DFT results

tetragonal Ca₄MnTe₅ (calcium manganese telluride) [I4̄] was studied in r2SCAN+rVV10, where its d33,max equals 18.94 pC/N, its highest longitudinal piezoelectric stress constant equals 0.26 C m⁻², its largest transverse piezoelectric stress coefficient e31,f of a film clamped in plane equals 0.31 C m⁻², its hydrostatic piezoelectric coefficient dh equals 0.0 pC/N and its highest piezoelectric charge constant in shear equals 35.5 pC/N.
triclinic Zr₁₅VO₃₂ (zirconium vanadium oxide) [P1] was studied in DFT (r2SCAN), where its d33,max equals 1.9 pC/N, its highest longitudinal piezoelectric stress constant equals 0.45 C m⁻², its largest transverse piezoelectric stress coefficient e31,f of a film clamped in plane equals 0.34 C m⁻², its hydrostatic piezoelectric coefficient dh equals 1.2 pC/N and its highest piezoelectric charge constant in shear equals 3.4 pC/N.